Simulation summary

BEEF-vdW predicts that Ge2SSe [I41/amd] (remark: without LO-TO splitting) has a highest phonon wavenumber at q = 0 (without LO–TO splitting) of 174 cm-1. PET-OMAD-S (machine-learned potential) predicts that AuNb4 [I4/m] has a Hill-averaged shear modulus G_H of 48.23 GPa, a polycrystalline Young's modulus (Hill) of 131.9 GPa, a second-order elastic constant C11 of 233.6 GPa, a second-order elastic constant C12 of 120.2 GPa, a second-order elastic constant C13 of 146.6 GPa and a second-order elastic constant C33 of 202.8 GPa. LDA predicts that YSc4InN6 [P-3m1] (remark: doubtful: the gap is so narrow that the bands may be inverted) has an effective mass of electrons of 0.30 m_0. RS-DDH predicts that Cs3K2AuSb2 [R-3m] (-1.2% biaxial strain in the (0001) plane) has a computed direct band gap of 2.288 eV. LDA gives Y3Sc3AuSi2 [P-62m] a D(E) averaged from about 0.2 eV below to about 0.2 eV above E_F of 1.671 states/eV per atom. r2SCAN gives Pb2Na2Se3 [C2/m] an effective mass of electrons of 0.48 m_0. HSE06 predicts that InB3P3Sb [P3m1] has a second-order elastic constant C33 of 319.1 GPa, a second-order elastic constant C44 of 65.35 GPa, a Poisson's ratio (Voigt–Reuss–Hill average) of 0.239, a calculated Vickers hardness (empirical relation) of 10.39 GPa, a v_L (polycrystal) of 6.558 km s⁻¹ and a speed of sound (shear waves, polycrystal) of 3.842 km s⁻¹. r2SCAN gives BiMgAu [F-43m] (at 3 GPa) a D(E) averaged from about 0.2 eV below to about 0.2 eV above E_F of 0.196 states/eV per atom and a ⟨v_F⟩ of 8.836 10⁵ m/s. r2SCAN predicts that MgCa2O3 [P-3m1] has an average volume per atom of 12.2 A^3/atom. PBEsol gives Zn2Mg2STe3 [Pmm2] ([100] axis strained uniaxially by +1%) (remark: doubtful) a relative permittivity ε_r (electronic contribution, averaged over directions) of 6.872 and a n_∞ (orientational average) of 2.621. PBEsol predicts that CdAg2SiSSe3 [Cm] (remark: without LO-TO splitting) has a highest phonon wavenumber at q = 0 (without LO–TO splitting) of 462 cm-1. PET-OMat-S (machine-learned potential) gives Ga2NP [P3m1] (+2.4% isotropic strain within the (10-10) plane) an average volume per atom of 16.7 A^3/atom. r2SCAN gives AuPd3 [I4/mmm] (at 2 GPa) a cell parameter a of 3.950 Å, a c-axis length of 7.887 Å, a ρ_calc of 13.93 g cm⁻³, a mean distance to the closest neighbouring atom of 2.791 Å, a minimum distance from Au to its nearest neighbors of 2.791 Å and a longest Au bond length in the first coordination shell of 2.793 Å. r2SCAN+D3(BJ) gives SnSe2 (tin diselenide) [Fd-3m] a ρ_calc of 5.769 g cm⁻³, a mean distance to the closest neighbouring atom of 2.711 Å, a cell parameter a of 10.84 Å and a smallest separation between any tin atom and another atom of 2.711 Å. In experiments on SnSe2 (trigonal, P-3m1), the density is 6.01 g/cm³. PET-OMat-S (machine-learned potential) gives Pd5Pt [P-6m2] an incompressibility of 174 GPa. M08-SO gives Ga3Zn3SbAs2S3 [Cm] a computed E_g of 2.96 eV. vdW-DF-C09 gives MnSnS4 [P2/m] (+1.5% shear strain between [010] and [001]) a D(E) averaged from about 0.2 eV below to about 0.2 eV above E_F of 0.150 states/eV per atom, a spin polarization ratio near the Fermi energy of -8.92 % and a largest local spin magnetic moment μ_spin of 2.864 Bohr magnetons. PBEsol predicts that Al2ZnNiEu [Fmm2] has a total magnetic moment per atom of 1.37 μB/atom. PBEsol predicts that PtPdNb [I4mm] has a D(E) averaged from about 0.2 eV below to about 0.2 eV above E_F of 0.545 states/eV per atom, a ⟨v_F⟩ of 4.055 10⁵ m/s, a Hill-averaged shear modulus G_H of 55.38 GPa, a polycrystalline Young's modulus (Hill) of 154.2 GPa and a Poisson's ratio (Voigt–Reuss–Hill average) of 0.392. BEEF-vdW gives W2Nb2GeSi7 [P4mm] a formation energy of -0.33 eV atom⁻¹. HSE06 predicts that In3P2Sb [Imm2] has a computed direct band gap of 0.605 eV and a m_h* (harmonic average over directions) of 0.116 m_0. HSE06 gives ordered InAs0.25Sb0.75 [Pmm2] (-1% isotropic strain within the (001) plane) an average volume per atom of 32.9 A^3/atom. SevenNet-0 (machine-learned potential) gives hexagonal tungsten carbide (uniaxial ε_[0001] = +2.4%, ε_⊥ = 0) a min. optical phonon freq. at Γ (imag. as negative) of 359.3 cm-1. OFR2 gives V4WMn [F-43m] a total magnetic moment per atom of 0.29 μB/atom.